Simulation summary

Calculations on SnS2 (Fd-3m) with PBE0@PBE yield a theoretical E$_{g}$ of 2.7 eV. Experiment gives SnS2 (P-3m1) a band gap of 2.28 eV (single crystal, p-type, halogen-free vapor transport, 5% excess sulfur).

With DFT-PBE, we obtain for PtY (Pnma) (cell parameters taken from YNi) a theoretical E$_{g}$ of 0.0 eV.

Calculations on HfLi$_{2}$O$_{6}$W (R3) (-4.5% [0001] uniaxial strain, lateral dimensions fixed) with HSE06@PBE yield a theoretical E$_{g}$ of 5.0 eV.

With DFT-PBE, we obtain for Ge5SnN8 (R-3m) a theoretical E$_{g}$ of 1.3 eV.

Calculations on ZnTe (zinc telluride) (P6$_{4}$22) with PBE+D3(BJ) yield a theoretical E$_{g}$ of 0.5 eV. Experimentally, ZnTe (cubic, F-43m) has a band gap of 2.25 eV (300 K).

Calculations on pyrite-type ruthenium diselenide with DFT (LDA) yield a theoretical E$_{g}$ of 0.2 eV. As measured, it has an optical gap of 1.0 eV (300 K, direct).

With DFT-PBE, we obtain for Cd$_{2}$O$_{5}$Zn$_{3}$ (R3m) (ε$_{biax}$ = +1.5% in the (10$\bar{1}$0) plane) a theoretical E$_{g}$ of 0.0 eV. Measurements on Cd0.4Zn0.6O (alloy, wurtzite, P63mc) find an optical gap of 2.95 eV (direct, electrodeposited polycrystalline film, optical transmission).

Calculations on S$_{3}$SeSn$_{2}$ (P2$_{1}$/m) (ε$_{biax}$ = -1.5% in the (001) plane) with PBE0@PBE yield a theoretical E$_{g}$ of 2.1 eV.

Calculations on Ag3Au2InSn2 (Pm) with DFT-PBEsol yield a theoretical E$_{g}$ of 0.0 eV.

Calculations on a two-dimensional (2D) nanosheet of BiSbSnTe$_{4}$ with DFT (LDA) yield a theoretical E$_{g}$ of 0.6 eV.

Calculations on TiTaNb5Ru7 (Amm2) with DFT-PBE yield a theoretical E$_{g}$ of 0.0 eV.

Calculations on Hg$_{3}$Mg$_{2}$O$_{5}$ (Imm2) with LAK (remark: doubtful: so small a gap may close between the k-points) yield a theoretical E$_{g}$ of 0.0 eV.

Calculations on CuC5N3H4S (P21) (+0.5% biaxial strain in the (001) plane) with r²SCAN+D3(BJ) yield a theoretical E$_{g}$ of 1.5 eV.

With GW (G0W0 from PBE), we obtain for GaInSe$_{2}$ (P$\bar{6}$m2) a theoretical E$_{g}$ of 1.0 eV.

Calculations on As$_{2}$SrZn$_{2}$ (P$\bar{3}$m1) with PBEsol+D3 yield a theoretical E$_{g}$ of 0.5 eV.

With DFT-PBEsol, we obtain for a two-dimensional (2D) nanosheet of Hf$_{2}$S$_{6}$V a theoretical E$_{g}$ of 0.0 eV.

With LAK, we obtain for CHf$_{2}$N (R$\bar{3}$m) (ε$_{biax}$ = -1% in the (0001) plane) a theoretical E$_{g}$ of 0.0 eV.

Calculations on HgMgSe$_{2}$ (P3m1) with DFT-PBEsol yield a theoretical E$_{g}$ of 0.3 eV.

With PBE+D3(BJ), we obtain for GeSe$_{8}$Sn$_{3}$ (C2/m) (remark: doubtful: the k-points may have missed a band edge, or a crossing of bands) a theoretical E$_{g}$ of 0.2 eV.

Calculations on a sheet of FeI2 (+2% biaxial strain in its plane) with DFT-HSE06 (remark: not the ground state; doubtful: the run may have ended in a false, metastable or unconverged electronic or spin state) yield a theoretical E$_{g}$ of 0.0 eV.

Calculations on CFe$_{8}$N (Fm$\bar{3}$m) with DFT-r2SCAN yield a theoretical E$_{g}$ of 0.0 eV.

Calculations on Al$_{2}$LaLuO$_{6}$ (R32) with DFT-PBE yield a theoretical E$_{g}$ of 5.0 eV.

Calculations on BaLaAl8 (Cmmm) with AM05 yield a theoretical E$_{g}$ of 0.0 eV.

Calculations on wurtzite lithium fluoride (ε$_{biax}$ = +1% in the (0001) plane) with PBE0@PBE yield a theoretical E$_{g}$ of 10.6 eV. In experiments on unstrained LiF (Fm-3m), the band gap is 14.2 eV (bulk).